Computed values

r2SCAN+rVV10 predicts that the reaction [C4H7O2]* + HfCl4 → Cl* + [C4H7O2]HfCl3 at a full inhibitor layer of butanoic acid (bound by nPrCOOH + OH* → C4H7O2* + H2O; 3.4 per nm²) on a-SiO2 with a surface OH coverage of 4.1 per nm² (1.45 nm² cell) (remark: an unconfirmed saddle; one patch of a glass that a learned potential made; the slab has a lower form) has a Bader charge on the reacting Si atom in the transition state of 3.28 e, a Bader charge on the reacting O atom in the transition state of -1.31 e, a Bader charge on the reacting Hf atom in the transition state of 2.57 e and a Bader charge on the reacting Cl atom in the transition state of -0.76 e.